DFT results

Crystal	Symmetry	System	Theory	Remark	Result
CdSc2CSn	P4/mmm	-	WC	-	density of states within about 0.2 eV of the Fermi level 0.274 states/eV per atom
monoclinic Ni3Pd2PtMnFe	Pm	at 6 GPa	HSE06	doubtful: the cell isn't fully relaxed	magnetic moment 1.4 μB/atom
rhombohedral Sc2SbS	R-3m	-	PBEsol	-	formation energy -1.5 eV/atom
monoclinic MgSbS2I	C2/m	-	r2SCAN	-	volume 26 Å³/atom
tetragonal CO2	P42/mnm	-	GW (G0W0 from PBE)	-	computed smallest direct gap 10.97 eV
LaNiAl	P-6m2	-	optB88-vdW	-	formation energy -0.4 eV/atom
rhombohedral NiCoW2Nb4	R-3m	+2% biaxial strain in the (0001) plane	r2SCAN	-	density of states within about 0.2 eV of the Fermi level 0.808 states/eV per atom; spin polarisation near the Fermi level 2.96 %; largest spin moment on one atom 1.678 μB; energy relative to the unstrained cell 10.32 meV/atom; mean in-plane stress, positive in tension 5.654 GPa
orthorhombic Ga2CuBa	Cmcm	-	r²SCAN+SOC	-	density of states within about 0.2 eV of the Fermi level 0.413 states/eV per atom
C15H7Cl2N4O2	P21/c	at 1 GPa	rVV10	-	lowest optical phonon at the zone centre (negative if imaginary) 27.63 cm⁻¹
rhombohedral Ag3Pd2	R-3m	-	r2SCAN	-	volume 16 Å³/atom
monoclinic Cu3Ni4Co	P2/m	+1% biaxial strain in the (001) plane	HISS	doubtful: the run may have ended in a false, metastable or unconverged electronic or spin state	density of states within about 0.2 eV of the Fermi level 0.248 states/eV per atom; spin polarisation near the Fermi level -17.22 %; largest spin moment on one atom 2.315 μB; energy relative to the unstrained cell 1.922 meV/atom
trigonal InBN2	P3m1	-	HSEsol	-	computed band gap 1.9 eV
MgAl2Se4	Ima2	Ima2 order	PBEsol	-	energy relative to the P-42m order 27.42 meV/atom
tetragonal TiCs2ClBr5	I4mm	-	PBEsol	-	elastic constant C33 18.07 GPa; elastic constant C44 7.95 GPa; Poisson's ratio (Hill average) 0.272; longitudinal speed of sound in a polycrystal 2.181 km/s; transverse speed of sound in a polycrystal 1.220 km/s; elastic Debye temperature 126.5 K
trigonal SnGe2SSe2	P3m1	-	PET-MAD-S 1.6 (machine-learned potential)	doubtful: it relaxed to a cell whose proportions differ from the given one's by over 8%	shear modulus (Hill average) 17.66 GPa; Young's modulus (Hill average) 43.58 GPa; elastic constant C11 74.44 GPa; elastic constant C12 20.72 GPa; elastic constant C13 24.02 GPa; elastic constant C33 20.95 GPa
triclinic C17H15NO4	P1	-1% biaxial strain in the (001) plane	rVV10	-	energy relative to the unstrained cell 0.042 meV/atom; mean in-plane stress, positive in tension -0.124 GPa
cubic CoFe4Nb	F-43m	-	LDA	-	density of states within about 0.2 eV of the Fermi level 1.240 states/eV per atom; spin polarisation near the Fermi level -36.21 %; largest spin moment on one atom 1.493 μB
triclinic Pb4CaSrO10	P1	-	MACE-MPA-0 (machine-learned potential)	-	lowest optical phonon at the zone centre (negative if imaginary) 51.05 cm⁻¹
tetragonal Sn2Zr	I41/amd	-	r2SCAN	-	density 7.764 g/cm³; mean distance to the nearest neighbour 2.951 Å; lattice constant a 4.135 Å; lattice constant c 32.89 Å; mean distance from the Sn site to its 12 nearest neighbours 3.281 Å
orthorhombic Ti3HfO8	Immm	+0.8% uniaxial strain along [100]	PET-MAD-S 1.6 (machine-learned potential)	-	energy relative to the unstrained cell 0.797 meV/atom; uniaxial stress, positive in tension 2.935 GPa
TaAg2Al5	I4/mmm	-	PBEsol	without LO-TO splitting	highest zone-center phonon 346 cm-1
Zr2Ti2MoC4	Cm	-4.5% biaxial strain in the (001) plane, other dimensions held	r2SCAN	-	density of states within about 0.2 eV of the Fermi level 0.399 states/eV per atom; energy relative to the unstrained cell 94.36 meV/atom; mean in-plane stress, positive in tension -29.60 GPa
Mg2SnZnO4	P2/m	-	r2SCAN	-	computed band gap 0.8 eV
rhombohedral Ga4NiFe2Y	R-3m	-	PBEsol	without LO-TO splitting	highest zone-center phonon 263 cm-1